{"compound": "dissociation of adsorbed CH into C and H adatoms on the Si-terminated Mo3Si(110) surface", "method": "r2SCAN+rVV10//rev-vdW-DF2", "remark": "not checked against measurements", "reaction energy for separately adsorbed reactants and products [eV]": 1.06}
{"compound": "AlH(CH3)2Cl(ads) + TiCl3(ads) → Al(CH3)2Cl(ads) + TiHCl3(ads) on Al-terminated γ-TiAl(110)", "method": "r2SCAN+rVV10//rev-vdW-DF2", "remark": "this method puts whole depositions too far uphill; a bond is so stretched that an adsorbate may be little more than its pieces; the energy of spin polarization is rev-vdW-DF2's; the slab's lower magnetic state isn't used", "reaction energy for separately adsorbed reactants and products [eV]": -0.46}
{"compound": "(0001) surface of ruthenium carrying 1.0 Cl per nm² on the terrace", "system": "etch step *RuO2 + *Cl → RuO2Cl(g) (the Ru is an adatom, and takes Cl from the terrace), surface unit cell of 1.01 nm²", "method": "RPBE//r2SCAN+rVV10", "remark": "not checked against measurements", "ΔEr to the lowest-energy adsorbed product found [eV]": 0.42}
{"compound": "F-terminated Si(110) (one F per surface Si atom)", "system": "etch step (*Si)SiF3 + *Si-F → *Si-*Si + SiF4(g) (SiF4 leaving, with a neighbour's F; once the site has reacted with 2 F2), 1.25 nm² supercell", "method": "RPBE//r2SCAN+rVV10", "remark": "r2SCAN+rVV10 missed its lab check on desorption; may include the relief of strain in an etched pit", "reaction energy for infinitely separated products [eV]": -2.61, "desorption energy of the gas-phase product [eV]": -0.45}
{"compound": "non-crystalline HfO2", "system": "reaction Hf-O + HF → Hf-F + H-O of one molecule with one Hf-O bond, minimum from a search over such bonds", "method": "r2SCAN+rVV10", "remark": "this method missed its lab check on reaction energies; a learned potential made the glass; the search is unsure in glasses with a metal; the attacked bond doesn't fully break", "reaction energy ΔE referenced to the isolated molecule and the bare glass, negative if favorable [eV]": -1.73}
{"compound": "Ge(001)-2x1:H", "system": "reaction BH3(g) + H* → BH2* + H2(g) (exchange with a surface group; the two bonds swap partners) at a surface Ge atom, surface cell area 2.56 nm²", "method": "HSE06-D3(BJ)//r2SCAN+rVV10", "remark": "not checked against measurements", "energy of reaction between isolated reactants and isolated products [eV]": -0.19}
{"compound": "surface reaction SiFI3* → SiFI2* + I* on the Si-terminated IrSi(011) surface (axes b < a < c)", "method": "r2SCAN+rVV10//rev-vdW-DF2", "remark": "not checked against measurements", "reaction energy for separately adsorbed reactants and products [eV]": -2.16}
{"compound": "reaction Al(Me-amd)* → Al* + Me-amd* on Al-terminated RuAl(100)", "system": "Me-amd: N,N'-dimethylacetamidinate", "method": "optB88-vdW//rev-vdW-DF2", "remark": "this method puts whole depositions too far uphill", "reaction energy for separately adsorbed reactants and products [eV]": -0.07}
{"compound": "the reaction Si2Cl6* → SiCl2SiCl3* + Cl* on Si-terminated tetragonal MoSi2(112)", "method": "optB88-vdW//rev-vdW-DF2", "remark": "not checked against measurements", "reaction energy for separately adsorbed reactants and products [eV]": -1.53}
{"compound": "(110) surface of molybdenum carrying 3.6 F per nm² on the terrace", "system": "etch step *MoF + *F → MoF2(g) (the Mo is an adatom, and takes F from the terrace), surface unit cell of 1.12 nm²", "method": "rev-vdW-DF2//r2SCAN+rVV10", "remark": "not checked against measurements", "reaction energy with the products still adsorbed [eV]": 0.18, "ΔEr to the lowest-energy adsorbed product found [eV]": -0.27}
{"compound": "non-crystalline Si3N4", "system": "reaction Si-N + NH3 → Si-NH2 + H-N of one molecule with one Si-N bond, one representative bond, d(Si–N) = 1.84 Å, forming ∠Si–N–Si = 102° and 118°, attacked Si bound to 4 N, leaving N to 3 Si", "method": "PBE0-D3(BJ) on r2SCAN+rVV10 geometries", "remark": "the same calculation in r2SCAN+rVV10 missed its lab check on reaction energies; a learned potential made the glass; other bonds change too", "reaction energy ΔE referenced to the isolated molecule and the bare glass, negative if favorable [eV]": 1.09}
{"compound": "α-phase Al2O3(0001) surface after hydroxylation, with an areal density of bridging OH of 15.3 nm⁻²", "system": "reaction O-H* + O-SiH2I* → (O)2SiH2* + HI (later ligand exchange; following O-H* + SiH2I2 → O-SiH2I* + HI; the grafted Si is bonded to one O of the surface), surface cell area 1.37 nm²", "method": "ωB97M-V//r2SCAN+rVV10", "remark": "not checked against measurements", "best-site reaction energy, products separated [eV]": 0.56}
{"compound": "elementary step SiHOC(CH3)(CHC(CH3)(O))* → SiOC(CH3)(CHC(CH3)(O))* + H* over the Rh(111) slab", "method": "RPBE//rev-vdW-DF2", "remark": "not checked against measurements", "reaction energy for separately adsorbed reactants and products [eV]": -0.11}
{"compound": "the reaction TaI5* + H* → TaI4* + HI* on Al-terminated Al3Ta(110)", "method": "r2SCAN+rVV10//rev-vdW-DF2", "remark": "this method puts whole depositions too far uphill", "reaction energy for separately adsorbed reactants and products [eV]": 0.24}
{"compound": "SiH2I* → SiHI* + H* on the Si-terminated Mo5Si3(110) surface", "method": "r2SCAN+rVV10//rev-vdW-DF2", "remark": "not checked against measurements", "reaction energy for separately adsorbed reactants and products [eV]": -0.10}
{"compound": "the reaction SiH2Cl2* → SiHCl2* + H* on Si-terminated CoSi2(111) precovered with 5.4 SiCl per nm²", "system": "1.12 nm² cell", "method": "optB88-vdW//rev-vdW-DF2", "remark": "not checked against measurements", "reaction energy for separately adsorbed reactants and products [eV]": -0.18}